First-principles data

crystal, system, functional, remark, result
the gas-phase addition MoO2(acac)2 + SiH4 → MoH(O)(SiH3O)(acac)2, acac: acetylacetonate, transition-state theory with Eckart tunneling on PBE0-D3(BJ)//ωB97X-D3(BJ), not checked against measurements; may be far slower at low pressure, "log10 of the rate constant in cm³ molecule⁻¹ s⁻¹ (100 °C, high-pressure limit) -30.7; log10 of the rate constant in cm³ molecule⁻¹ s⁻¹ (200 °C, high-pressure limit) -27.1; log10 of the rate constant in cm³ molecule⁻¹ s⁻¹ (300 °C, high-pressure limit) -24.8; log10 of the rate constant in cm³ molecule⁻¹ s⁻¹ (400 °C, high-pressure limit) -23.1"
gas-phase reaction MoOF4 + SiH3NHSiH3 → MoO(N(SiH3)2)F3 + HF, second reactant: a molecular model of an imide bridge; surface modeled: silicon nitride, transition-state theory with Eckart tunneling on PW6B95-D3(BJ)//ωB97X-D3(BJ) (ωB97X-V for some structures), not checked against measurements, "log10 of the rate constant in cm³ molecule⁻¹ s⁻¹ (100 °C, high-pressure limit) -22.0; log10 of the rate constant in cm³ molecule⁻¹ s⁻¹ (200 °C, high-pressure limit) -20.6; log10 of the rate constant in cm³ molecule⁻¹ s⁻¹ (300 °C, high-pressure limit) -19.7; log10 of the rate constant in cm³ molecule⁻¹ s⁻¹ (400 °C, high-pressure limit) -18.9"
gas-phase reaction MoOF4 + Si(CH3)(OSiH3)3 → MoO(CH3)F3 + SiF(OSiH3)3, second reactant: a molecular model of a methyl; surface modeled: a low-k organosilicate, transition-state theory with Eckart tunneling on ωB97M-V//ωB97X-D3(BJ) (ωB97X-V for some structures), "not checked against measurements; another of the model's groups binds in the highest saddle, which may lie too low", "log10 of the rate constant in cm³ molecule⁻¹ s⁻¹ (100 °C, high-pressure limit) -37.3; log10 of the rate constant in cm³ molecule⁻¹ s⁻¹ (200 °C, high-pressure limit) -32.8; log10 of the rate constant in cm³ molecule⁻¹ s⁻¹ (300 °C, high-pressure limit) -29.8; log10 of the rate constant in cm³ molecule⁻¹ s⁻¹ (400 °C, high-pressure limit) -27.6"
addition RuO4(g) + H2(g) → RuH(O)3(OH)(g), -, transition-state theory with Eckart tunneling on PBE0-D3(BJ)//ωB97X-D3(BJ), not checked against measurements; may be far slower at low pressure, "log10 of the rate constant in cm³ molecule⁻¹ s⁻¹ (100 °C, high-pressure limit) -40.5; log10 of the rate constant in cm³ molecule⁻¹ s⁻¹ (200 °C, high-pressure limit) -35.5; log10 of the rate constant in cm³ molecule⁻¹ s⁻¹ (300 °C, high-pressure limit) -31.5; log10 of the rate constant in cm³ molecule⁻¹ s⁻¹ (400 °C, high-pressure limit) -28.6"
gas-phase oxygen atom transfer (OAT) reaction of MoO2Cl2 with CO forming MoOCl2 and CO2, -, transition-state theory with Eckart tunneling on PBE0-D3(BJ)//ωB97X-D3(BJ), "the same calculation in ωB97M-V missed its lab check on rates; needs a change of spin, so may be far slower", "log10 of the rate constant in cm³ molecule⁻¹ s⁻¹ (100 °C, singlet path, high-pressure limit) -27.9; log10 of the rate constant in cm³ molecule⁻¹ s⁻¹ (200 °C, singlet path, high-pressure limit) -24.9; log10 of the rate constant in cm³ molecule⁻¹ s⁻¹ (300 °C, singlet path, high-pressure limit) -22.8; log10 of the rate constant in cm³ molecule⁻¹ s⁻¹ (400 °C, singlet path, high-pressure limit) -21.4"
the gas-phase oxidative addition Rh(C2H4)Cp + CH4 → RhH(C2H4)(CH3)Cp, -, transition-state theory with Eckart tunneling on ωB97M-V//ωB97X-D3(BJ), this method missed its lab check on rates; may be far slower at low pressure, "log10 of the rate constant in cm³ molecule⁻¹ s⁻¹ (100 °C, high-pressure limit) -13.9; log10 of the rate constant in cm³ molecule⁻¹ s⁻¹ (200 °C, high-pressure limit) -13.7; log10 of the rate constant in cm³ molecule⁻¹ s⁻¹ (300 °C, high-pressure limit) -13.5; log10 of the rate constant in cm³ molecule⁻¹ s⁻¹ (400 °C, high-pressure limit) -13.4"
reaction of MoCl5 with SiH4 to form Mo(SiH3)Cl4 and HCl in the gas phase, -, transition-state theory with Eckart tunneling on PW6B95-D3(BJ)//ωB97X-D3(BJ) (ωB97X-V for some structures), not checked against measurements, "log10 of the rate constant in cm³ molecule⁻¹ s⁻¹ (100 °C, high-pressure limit) -24.5; log10 of the rate constant in cm³ molecule⁻¹ s⁻¹ (200 °C, high-pressure limit) -22.1; log10 of the rate constant in cm³ molecule⁻¹ s⁻¹ (300 °C, high-pressure limit) -20.5; log10 of the rate constant in cm³ molecule⁻¹ s⁻¹ (400 °C, high-pressure limit) -19.3"
gas-phase reaction NH3 + Si(OCH3)(OSiH3)3 → CH3OH + Si(NH2)(OSiH3)3, second reactant: a molecular model of a methoxy group; surface modeled: silica, transition-state theory with Eckart tunneling on r2SCAN-D4//ωB97X-D3(BJ), not checked against measurements, "log10 of the rate constant in cm³ molecule⁻¹ s⁻¹ (100 °C, high-pressure limit) -33.4; log10 of the rate constant in cm³ molecule⁻¹ s⁻¹ (200 °C, high-pressure limit) -29.5; log10 of the rate constant in cm³ molecule⁻¹ s⁻¹ (300 °C, high-pressure limit) -26.9; log10 of the rate constant in cm³ molecule⁻¹ s⁻¹ (400 °C, high-pressure limit) -25.1"
reaction of MoOCl3 with SiH4 to form MoO(SiH3)Cl2 and HCl in the gas phase, -, transition-state theory with Eckart tunneling on CCSD(T)//ωB97X-D3(BJ), "not checked against measurements; its basis overbinds saddles with such heavy atoms, so the barrier is probably too low", "log10 of the rate constant in cm³ molecule⁻¹ s⁻¹ (100 °C, high-pressure limit) -28.7; log10 of the rate constant in cm³ molecule⁻¹ s⁻¹ (200 °C, high-pressure limit) -25.4; log10 of the rate constant in cm³ molecule⁻¹ s⁻¹ (300 °C, high-pressure limit) -23.2; log10 of the rate constant in cm³ molecule⁻¹ s⁻¹ (400 °C, high-pressure limit) -21.6"
gas-phase reaction SiCl3(CH2CH2CH3) + B(OH)(OSiH3)2 → SiCl2(CH2CH2CH3)(OB(OSiH3)2) + HCl, second reactant: a molecular model of boron's hydroxyl; surface modeled: silica, transition-state theory with Eckart tunneling on PBE0-D3(BJ)//ωB97X-D3(BJ), "not checked against measurements; part of the path wasn't followed, so the barrier may be higher", "log10 of the rate constant in cm³ molecule⁻¹ s⁻¹ (100 °C, high-pressure limit) -29.2; log10 of the rate constant in cm³ molecule⁻¹ s⁻¹ (200 °C, high-pressure limit) -26.5; log10 of the rate constant in cm³ molecule⁻¹ s⁻¹ (300 °C, high-pressure limit) -24.7; log10 of the rate constant in cm³ molecule⁻¹ s⁻¹ (400 °C, high-pressure limit) -23.5"
the gas-phase protolysis Al(CH3)3 + N2H4 → Al(NH2NH)(CH3)2 + CH4, -, transition-state theory with Eckart tunneling on ωB97M-V//ωB97X-D3(BJ), this method missed its lab check on rates, "log10 of the rate constant in cm³ molecule⁻¹ s⁻¹ (100 °C, high-pressure limit) -16.6; log10 of the rate constant in cm³ molecule⁻¹ s⁻¹ (200 °C, high-pressure limit) -16.0; log10 of the rate constant in cm³ molecule⁻¹ s⁻¹ (300 °C, high-pressure limit) -15.6; log10 of the rate constant in cm³ molecule⁻¹ s⁻¹ (400 °C, high-pressure limit) -15.3"
gas-phase abstraction TaH3Cp2 + H → TaH2Cp2 + H2, -, transition-state theory with Eckart tunneling on ωB97M-V//ωB97X-D3(BJ), not checked against measurements; strong spin-orbit coupling is left out, "log10 of the rate constant in cm³ molecule⁻¹ s⁻¹ (100 °C, high-pressure limit) -10.5; log10 of the rate constant in cm³ molecule⁻¹ s⁻¹ (200 °C, high-pressure limit) -10.4; log10 of the rate constant in cm³ molecule⁻¹ s⁻¹ (300 °C, high-pressure limit) -10.3; log10 of the rate constant in cm³ molecule⁻¹ s⁻¹ (400 °C, high-pressure limit) -10.2"
formation of MoH(SiH3)(CO)5 from Mo(CO)5 and SiH4 by gas-phase oxidative addition, -, transition-state theory with Eckart tunneling on r2SCAN-D4//ωB97X-D3(BJ), the same calculation in ωB97M-V missed its lab check on rates; a far lower saddle may exist; may be far slower at low pressure, "log10 of the rate constant in cm³ molecule⁻¹ s⁻¹ (100 °C, high-pressure limit) -17.7; log10 of the rate constant in cm³ molecule⁻¹ s⁻¹ (200 °C, high-pressure limit) -16.6; log10 of the rate constant in cm³ molecule⁻¹ s⁻¹ (300 °C, high-pressure limit) -15.9; log10 of the rate constant in cm³ molecule⁻¹ s⁻¹ (400 °C, high-pressure limit) -15.3"
abstraction SiH(CH3)3(g) + OH(g) → SiH(CH2)(CH3)2(g) + H2O(g), -, transition-state theory with Eckart tunneling on r2SCAN-D4//ωB97X-D3(BJ), -, "log10 of the rate constant in cm³ molecule⁻¹ s⁻¹ (100 °C, high-pressure limit) -9.5; log10 of the rate constant in cm³ molecule⁻¹ s⁻¹ (200 °C, high-pressure limit) -10.0; log10 of the rate constant in cm³ molecule⁻¹ s⁻¹ (300 °C, high-pressure limit) -10.3; log10 of the rate constant in cm³ molecule⁻¹ s⁻¹ (400 °C, high-pressure limit) -10.6"
gas-phase reaction HF + Si(OCH3)(OSiH3)3 → Si(OH)(OSiH3)3 + CH3F, second reactant: a molecular model of a methoxy group; surface modeled: silica, transition-state theory with Eckart tunneling on PBE0-D3(BJ)//ωB97X-D3(BJ), not checked against measurements, "log10 of the rate constant in cm³ molecule⁻¹ s⁻¹ (100 °C, high-pressure limit) -49.5; log10 of the rate constant in cm³ molecule⁻¹ s⁻¹ (200 °C, high-pressure limit) -41.9; log10 of the rate constant in cm³ molecule⁻¹ s⁻¹ (300 °C, high-pressure limit) -36.9; log10 of the rate constant in cm³ molecule⁻¹ s⁻¹ (400 °C, high-pressure limit) -33.4"
gas-phase reaction H2O + SiCl(OSiH3)3 → HCl + Si(OH)(OSiH3)3, second reactant: a molecular model of a chloride; surface modeled: silica, transition-state theory with Eckart tunneling on ωB97M-V//ωB97X-D3(BJ), not checked against measurements, "log10 of the rate constant in cm³ molecule⁻¹ s⁻¹ (100 °C, high-pressure limit) -25.2; log10 of the rate constant in cm³ molecule⁻¹ s⁻¹ (200 °C, high-pressure limit) -23.0; log10 of the rate constant in cm³ molecule⁻¹ s⁻¹ (300 °C, high-pressure limit) -21.5; log10 of the rate constant in cm³ molecule⁻¹ s⁻¹ (400 °C, high-pressure limit) -20.4"
gas-phase ligand exchange Pt(MeCp)(CH3)3 + AlCl3 → Pt(CH3)3Cl + Al(MeCp)Cl2, -, transition-state theory with Eckart tunneling on ωB97M-V//ωB97X-D3(BJ), "not checked against measurements; in ωB97M-V at 300 °C it's limited by the products' separation, so only an upper bound; overstated, as the saddle lies below the reactants", "log10 of the rate constant in cm³ molecule⁻¹ s⁻¹ (100 °C, high-pressure limit) -22.2; log10 of the rate constant in cm³ molecule⁻¹ s⁻¹ (200 °C, high-pressure limit) -19.3; log10 of the rate constant in cm³ molecule⁻¹ s⁻¹ (300 °C, high-pressure limit) -17.4; log10 of the rate constant in cm³ molecule⁻¹ s⁻¹ (400 °C, high-pressure limit) -16.0"
bimolecular gas-phase exchange TaI5 + AlH3 → TaHI4 + AlH2I, -, transition-state theory with Eckart tunneling on PW6B95-D3(BJ)//ωB97X-D3(BJ), "not checked against measurements; in ωB97M-V at 300 °C it's limited by collisions, so only an upper bound; overstated, as the saddle lies below the reactants", "log10 of the rate constant in cm³ molecule⁻¹ s⁻¹ (100 °C, high-pressure limit) -9.4; log10 of the rate constant in cm³ molecule⁻¹ s⁻¹ (200 °C, high-pressure limit) -9.3; log10 of the rate constant in cm³ molecule⁻¹ s⁻¹ (300 °C, high-pressure limit) -9.3; log10 of the rate constant in cm³ molecule⁻¹ s⁻¹ (400 °C, high-pressure limit) -9.3"
protolytic elimination of CH4 from Zn(CH3)2 + N2H4 to form Zn(NH2NH)(CH3) in the gas phase, -, transition-state theory with Eckart tunneling on PBE0-D3(BJ)//ωB97X-D3(BJ), the same calculation in ωB97M-V missed its lab check on rates, "log10 of the rate constant in cm³ molecule⁻¹ s⁻¹ (100 °C, high-pressure limit) -25.8; log10 of the rate constant in cm³ molecule⁻¹ s⁻¹ (200 °C, high-pressure limit) -23.3; log10 of the rate constant in cm³ molecule⁻¹ s⁻¹ (300 °C, high-pressure limit) -21.6; log10 of the rate constant in cm³ molecule⁻¹ s⁻¹ (400 °C, high-pressure limit) -20.3"
the gas-phase silylation SiH(CH3)3 + Si2H6 → CH3Si(CH3)2SiH3 + SiH4, -, transition-state theory with Eckart tunneling on ωB97M-V//ωB97X-D3(BJ), not checked against measurements, "log10 of the rate constant in cm³ molecule⁻¹ s⁻¹ (100 °C, high-pressure limit) -52.2; log10 of the rate constant in cm³ molecule⁻¹ s⁻¹ (200 °C, high-pressure limit) -44.3; log10 of the rate constant in cm³ molecule⁻¹ s⁻¹ (300 °C, high-pressure limit) -39.0; log10 of the rate constant in cm³ molecule⁻¹ s⁻¹ (400 °C, high-pressure limit) -35.4"
gas-phase reaction Ru(tmm)(CO)2 + SiH3NHSiH3 → RuH(N(SiH3)2)(tmm)(CO)2, second reactant: a molecular model of an imide bridge; surface modeled: silicon nitride; tmm: trimethylenemethane, transition-state theory with Eckart tunneling on PBE0-D3(BJ)//ωB97X-D3(BJ), "not checked against measurements; in ωB97M-V at 300 °C it's limited by the product's own Gibbs energy, so only an upper bound; the pair has a much lower bound form, so the molecule may stay on the site instead; a species has a lower, rearranged form; needs a change of spin, so may be far slower; a species is a high-lying triplet, not what would really form", "log10 of the rate constant in cm³ molecule⁻¹ s⁻¹ (100 °C, singlet path, high-pressure limit) -36.1; log10 of the rate constant in cm³ molecule⁻¹ s⁻¹ (200 °C, singlet path, high-pressure limit) -31.4; log10 of the rate constant in cm³ molecule⁻¹ s⁻¹ (300 °C, singlet path, high-pressure limit) -28.2; log10 of the rate constant in cm³ molecule⁻¹ s⁻¹ (400 °C, singlet path, high-pressure limit) -26.0"
gas-phase abstraction Ru(C6H6)(chd) + NH2 → Ru(cyclo[CH2CHCHCHCHCH])(C6H6) + NH3, "chd: 1,3-cyclohexadiene", transition-state theory with Eckart tunneling on PW6B95-D3(BJ)//ωB97X-D3(BJ), not checked against measurements, "log10 of the rate constant in cm³ molecule⁻¹ s⁻¹ (100 °C, high-pressure limit) -14.2; log10 of the rate constant in cm³ molecule⁻¹ s⁻¹ (200 °C, high-pressure limit) -14.1; log10 of the rate constant in cm³ molecule⁻¹ s⁻¹ (300 °C, high-pressure limit) -13.9; log10 of the rate constant in cm³ molecule⁻¹ s⁻¹ (400 °C, high-pressure limit) -13.8"
the gas-phase reaction HCl + cyclo[NHSiH2NHSiH2] → NH2SiH2NHSiH2Cl, second reactant: a molecular model of a silazane ring of two Si; surface modeled: silicon nitride, transition-state theory with Eckart tunneling on ωB97M-V//ωB97X-D3(BJ), not checked against measurements; a structure keeps a stray imaginary mode, "log10 of the rate constant in cm³ molecule⁻¹ s⁻¹ (100 °C, high-pressure limit) -16.5; log10 of the rate constant in cm³ molecule⁻¹ s⁻¹ (200 °C, high-pressure limit) -15.8; log10 of the rate constant in cm³ molecule⁻¹ s⁻¹ (300 °C, high-pressure limit) -15.4; log10 of the rate constant in cm³ molecule⁻¹ s⁻¹ (400 °C, high-pressure limit) -15.1"
protolytic elimination of HF from ZrF4 + HCOOH to form Zr(HCOO)F3 in the gas phase, -, transition-state theory with Eckart tunneling on r2SCAN-D4//ωB97X-D3(BJ), "the same calculation in ωB97M-V missed its lab check on rates; overstated, as the saddle lies below the reactants", "log10 of the rate constant in cm³ molecule⁻¹ s⁻¹ (100 °C, high-pressure limit) -12.6; log10 of the rate constant in cm³ molecule⁻¹ s⁻¹ (200 °C, high-pressure limit) -12.7; log10 of the rate constant in cm³ molecule⁻¹ s⁻¹ (300 °C, high-pressure limit) -12.8; log10 of the rate constant in cm³ molecule⁻¹ s⁻¹ (400 °C, high-pressure limit) -12.9"